First-principles data

## Y3AuAl3Ge2 [P31m, No. 157], Lu substitutional on Y (LuY), 1 in every 9 substituted
PBEsol results
near-Fermi-level density of states (DOS, window half-width ≈ 0.4 eV): 0.450 states/eV per atom

## Ba2Au4Zn3Ga [P-4m2, No. 115], neutral vacant Au site (VAu) (site 1 of 3), supercell size: 30 atoms
HSE06 results
near-Fermi-level density of states (DOS, window half-width ≈ 0.4 eV): 0.418 states/eV per atom

## infinite-layer SrCuO2 [P4/mmm], Sc substituting for Sr, 1 in 8
BEEF-vdW results
near-Fermi-level density of states (DOS, window half-width ≈ 0.4 eV): 0.178 states/eV per atom

## TiMnRh2 [P4/mmm, No. 123], neutral vacant Ti site (VTi), supercell size: 32 atoms
PBEsol results
near-Fermi-level density of states (DOS, window half-width ≈ 0.4 eV): 0.571 states/eV per atom
spin polarization near the Fermi level: 37.73 %
total magnetization of the cell: 37.11 μB
maximum atom-resolved spin moment: 3.827 μB